W6PdIr (#200)
functional: DFT (PBEsol)
polycrystalline longitudinal sound velocity: 4.871 km/s
transverse sound velocity v_t of the polycrystalline aggregate: 2.282 km/s
Debye temperature derived from elastic moduli: 307.5 K

ordered Sn0.5Si0.1Ge0.4 (#8)
functional: SevenNet-0 (machine-learned potential)
polycrystalline longitudinal sound velocity: 3.429 km/s
transverse sound velocity v_t of the polycrystalline aggregate: 1.570 km/s
Debye temperature derived from elastic moduli: 170.7 K

Ti10Zn8AlGa (#139)
functional: DFT (PBEsol)
polycrystalline longitudinal sound velocity: 5.537 km/s
transverse sound velocity v_t of the polycrystalline aggregate: 2.806 km/s
Debye temperature derived from elastic moduli: 380.4 K

SrV3O8 (#12)
functional: DFT (PBEsol)
polycrystalline longitudinal sound velocity: 5.454 km/s
transverse sound velocity v_t of the polycrystalline aggregate: 3.062 km/s
Debye temperature derived from elastic moduli: 420.8 K

Cr4SnS8 (#216)
functional: MACE-MPA-0 (machine-learned potential)
polycrystalline longitudinal sound velocity: 4.494 km/s
transverse sound velocity v_t of the polycrystalline aggregate: 2.355 km/s
Debye temperature derived from elastic moduli: 289.1 K

RuCo2Ni (P-6m2)
functional: DFT (PBEsol)
polycrystalline longitudinal sound velocity: 6.393 km/s
transverse sound velocity v_t of the polycrystalline aggregate: 3.477 km/s
Debye temperature derived from elastic moduli: 515.4 K

Cd4SeSTe2 (#82)
functional: DFT (PBEsol)
polycrystalline longitudinal sound velocity: 3.494 km/s
transverse sound velocity v_t of the polycrystalline aggregate: 1.638 km/s
Debye temperature derived from elastic moduli: 176.5 K

Ga2Al2PSb2As (#25)
functional: DFT (PBEsol)
polycrystalline longitudinal sound velocity: 4.962 km/s
transverse sound velocity v_t of the polycrystalline aggregate: 2.816 km/s
Debye temperature derived from elastic moduli: 318.6 K

LiAgCu16 (#12)
functional: DFT (PBEsol)
polycrystalline longitudinal sound velocity: 4.943 km/s
transverse sound velocity v_t of the polycrystalline aggregate: 2.413 km/s
Debye temperature derived from elastic moduli: 355.7 K

CaV3O8 (#12)
functional: DFT (PBEsol)
polycrystalline longitudinal sound velocity: 6.024 km/s
transverse sound velocity v_t of the polycrystalline aggregate: 3.403 km/s
Debye temperature derived from elastic moduli: 476.8 K

Fe6Pt5Ni (#71)
functional: DFT (PBEsol)
polycrystalline longitudinal sound velocity: 5.055 km/s
transverse sound velocity v_t of the polycrystalline aggregate: 2.706 km/s
Debye temperature derived from elastic moduli: 382.6 K

ordered BaMg0.25Cd0.75 (#229)
functional: hybrid DFT (HSE06)
polycrystalline longitudinal sound velocity: 2.777 km/s
transverse sound velocity v_t of the polycrystalline aggregate: 1.709 km/s
Debye temperature derived from elastic moduli: 164.3 K

WCo5Pt6 (Cmmm)
functional: DFT (PBEsol)
polycrystalline longitudinal sound velocity: 5.056 km/s
transverse sound velocity v_t of the polycrystalline aggregate: 2.785 km/s
Debye temperature derived from elastic moduli: 390.5 K

NaH (Fm-3m)
functional: CHGNet 0.3.0 (machine-learned potential)
polycrystalline longitudinal sound velocity: 5.809 km/s
transverse sound velocity v_t of the polycrystalline aggregate: 2.838 km/s
Debye temperature derived from elastic moduli: 393.3 K

Sn3SiGe2N8 (#8)
functional: SevenNet-l3i5+D3(BJ) (machine-learned potential)
polycrystalline longitudinal sound velocity: 7.160 km/s
transverse sound velocity v_t of the polycrystalline aggregate: 3.938 km/s
Debye temperature derived from elastic moduli: 579.5 K

Sc3Cu3Se4S2 (#8)
functional: DFT (PBEsol)
polycrystalline longitudinal sound velocity: 5.074 km/s
transverse sound velocity v_t of the polycrystalline aggregate: 2.596 km/s
Debye temperature derived from elastic moduli: 322.9 K